Q: What does r2SCAN+rVV10 give for the reaction Na-O + H2 → Na-H + H-O of one molecule with one Na-O bond in a-Na<sub>2</sub>Si<sub>2</sub>O<sub>5</sub> (at one 2.24 Å bond picked as typical, with the attacked Na bonded to 5 O, and the leaving O to 1 Si and 3 Na at angles of 86°, 116° and 120° to the bond, at the transition state) (remark: a learned potential made the glass; other bonds change too; the attacked bond doesn't fully break)?
A: The net atomic charge on the attacked Na (Bader) is 0.86 e, the AIM charge on the departing oxygen atom is -1.49 e, the partial charge (Bader) on the attacking H of the molecule is -0.59 e and the QTAIM charge of the transferred H atom is 0.47 e.